Within HSE06//r²SCAN+rVV10, the removal of one surface atom as AlCl3(g) on restructured amorphous Al2O3 surface bearing OH groups following uptake of 5.4 HCl per nm² (A = 1.11 nm² per surface cell) (remark: not checked against measurements; a rebuilt layer, which a real surface needn't reach; an upper bound; one patch of a glass that a learned potential made) is found to have an E_rem, lowest value among the sites found, any ligands sourced from the surface of 2.26 eV.